DFT results

When BiBa4SbO (space group I4mm, No. 107) is calculated with a photodiode's simulation (drift-diffusion, with HSE06's gap and carriers and r2SCAN+rVV10's spectrum), the photodiode cut-off frequency is 5.40 GHz, the bandwidth-efficiency product is 5.39 GHz, the photocurrent density at saturation is 645.9 A/cm² and the quantum efficiency under 850 nm illumination is 100 %.

When GaFeMnO4 (space group Imma, No. 74) is calculated with hybrid DFT (HSE06) (remark: without scattering by spins), the κ_lat (a axis, 300 K, HSE06 BTE) is 14.37 W/m-K, the κ_lat along the b axis at 300 K from the phonon Boltzmann equation in HSE06 is 14.69 W/m-K, the HSE06 κph(300 K) along the crystallographic c axis from the Peierls–Boltzmann equation is 15.09 W/m-K, the Tr(κL)/3 of the isotope-pure crystal at 300 K from the phonon Boltzmann equation with HSE06 is 14.76 W/m-K and the phonon thermal conductivity in the direction of highest conductivity at 300 K from HSE06 Boltzmann transport calculations is 15.09 W/m-K.

When CrAgO4 (space group P-1, No. 2) is calculated with Boltzmann equation in r2SCAN+U (remark: without scattering by spins), the r2SCAN+U Boltzmann-transport phonon thermal conductivity anisotropy factor (highest/lowest direction) at T = 300 K is 4.63, the κ_lat along the lowest-conductivity axis (T = 300 K, BTE, r²SCAN+U) is 0.80 W/m-K, the κl,avg (300 K, phonon BTE, r2SCAN+U) is 2.43 W/m-K and the average κ_lat (r2SCAN+U, 300 K, grain size 20 nm) is 1.55 W/m-K.

We ran G0W0 from r2SCAN on SrAs2O6 (space group P-31m) and found that its theoretical G₀W₀ bandgap Eg entering the impact ionisation rates is 6.56 eV, its G0W0 onset of fast hole-initiated impact ionisation is 8.5 eV and its electron lifetime τ(Ec + 15 eV) from G_0W_0 is 4.02 fs.

When SrGa2(SeO3)4 (space group P-1) is calculated with DFT (r2SCAN), the a-axis lattice thermal conductivity at 300 K (r2SCAN, phonon BTE) is 3.07 W/m-K, the lattice thermal conductivity along the b axis at 300 K (BTE, r2SCAN) is 2.10 W/m-K, the c-axis lattice thermal conductivity at 300 K from the Boltzmann transport equation with r2SCAN is 2.20 W/m-K, the Λ50 at 300 K (phonon BTE, r2SCAN) is 26.7 nm, the Tr(κL)/3 of the isotopically pure material at 300 K (BTE, r2SCAN functional) is 2.44 W/m-K and the proportion of heat-carrying phonon scattering due to four-phonon interactions in an r2SCAN BTE calculation at 300 K is 9.5 %.

We ran the Boltzmann equation for a metal (r2SCAN, scaled by Ziman's formula, with PBEsol's spin-orbit correction) on AuSr2 (space group Pnnm, No. 58) and found that its r2SCAN Ziman electron-phonon resistivity at 77 K, SOC-corrected where applicable is 5.85 uOhm cm.

We ran G0W0 with spin-orbit coupling on Al4CdAs4S (space group R3m, No. 160) and found that its theoretical bandgap is 2.55 eV.

We ran r2SCAN+U on trirutile WCr2O6 (remark: without scattering by spins) and found that its r2SCAN+U phonon thermal conductivity in the a direction at 300 K from Boltzmann transport theory is 25.87 W/m-K, its b-axis κL at 300 K from the phonon BTE with r2SCAN+U is 25.87 W/m-K, its lattice thermal conductivity along the c axis at 300 K (BTE, r2SCAN+U) is 28.15 W/m-K, its lattice thermal conductivity along the most conductive direction at 300 K (BTE, r2SCAN+U) is 28.15 W/m-K and its κl,avg (300 K, isotopically pure, BTE, r²SCAN+U) is 27.00 W/m-K.

We ran DFT (PBEsol) on Ti2Hf2C3 (space group R-3m, No. 166) and found that its theoretical bandgap is 0.00 eV.

We ran a model fitted to full electron-phonon transport (PBEsol, on bands fitted to HSE06's) on AlInAg2Se4 (space group I-4, No. 82) and found that its maximum n-type power factor is 7.8 μW/(cm K²).

We ran hybrid DFT (HSE06) on Ga2Ge2O7 (space group C2/c) and found that its cell volume per atom is 12.2 Å³/atom.

We ran r2SCAN+rVV10 on CrAsS3 (space group C2/m, No. 12) and found that its interlayer slip barrier per unit area is 4.68 meV/Å^2 and its interlayer sliding barrier (at the harder gap if there are two) is 4.68 meV/Å^2.

We ran DFT (r2SCAN) on Al10Re2Th (space group Cmcm, No. 63) and found that its shear modulus G is 79 GPa and its elastic modulus is 197 GPa.

When SnBiLiTe3 (space group P3m1, No. 156) is calculated with hybrid DFT (HSE06), the theoretical minimum vertical gap between the valence and conduction bands is 0.81 eV and the theoretical Eg (with SOC) is 0.08 eV.

We ran hybrid DFT (HSE06) on ZrMgO3 (space group R-3, No. 148) and found that its theoretical bandgap is 6.23 eV.

When Ni3AlO6 (space group P21/m) is calculated with DFT (r2SCAN), the density ρ is 5.16 g/cm³ and the crystal binding energy relative to isolated atoms is 5.00 eV atom⁻¹.

We ran hybrid DFT (HSE06) on beta-Ga2O3 (space group C2/m, No. 12) and found that its theoretical minimum vertical gap between the valence and conduction bands is 4.17 eV, its density ρ is 5.91 g/cm³ and its energy above the convex hull of competing phases is -315 meV atom⁻¹. In experiments on it, the smallest direct gap is 4.9 eV (β, ARPES) and the density is 5.96 g/cm³ (β).

When β-Zn3As2O6 is calculated with DFT (r2SCAN), the shear modulus G is 18 GPa and the elastic modulus is 45 GPa.

We ran DFT (r2SCAN) on MnSn2 (space group I4/mcm) (remark: with spin-orbit coupling) and found that its energy above the convex hull of competing phases is 52 meV atom⁻¹.

When VTaC (space group P3m1, No. 156) is calculated with r2SCAN+rVV10, the mean imaginary relative permittivity ε″ due to interband transitions in the 800–2500 nm range is 40.3, the mean absorption cross section per unit volume of a small sphere in water at wavelengths from 700 to 1350 nm is 4.4 μm² per μm³ and the mean absorption cross section per unit volume of a small sphere in water at wavelengths from 400 to 700 nm is 11.0 μm² per μm³.

We ran Boltzmann equation in r2SCAN, with Cd's mass set to 200.6 on CdBeGe2As4 (space group I-4, No. 82) (temperature: 300, mass of: Cd, mass: 200.6) and found that its average lattice thermal conductivity at 300 K (BTE, r2SCAN) with the atomic mass of one element changed is 10.50 W/m-K, its lattice thermal conductivity along the most conductive direction at 300 K (BTE, r2SCAN, atomic mass of one element changed) is 11.54 W/m-K, its κ_lat along the lowest-conductivity axis (T = 300 K, BTE, r²SCAN, mass of one atomic species changed) is 8.42 W/m-K, its r2SCAN-BTE phonon thermal conductivity anisotropy factor (highest/lowest direction) at 300 K after changing the atomic mass of one element is 1.37, its κ_lat (avg., isotopically pure, 300 K, r2SCAN-BTE, mass of one element modified) is 10.99 W/m-K and its mean relative phonon linewidth at 300 K (BTE, r2SCAN, one element's mass changed) is 0.59 %.

We ran DFT (r2SCAN) on SnGe4O9 (space group C2, No. 5) and found that its r2SCAN-calculated ε_inf is 3.73.

We ran r2SCAN+rVV10 on HfSnO4 (space group P2/c) and found that its cell volume per atom is 12.0 Å³/atom.

We ran r2SCAN+rVV10 on Ba2GeTe2S2 (space group P21/m, No. 11) and found that its shear modulus G is 16 GPa and its elastic modulus is 42 GPa.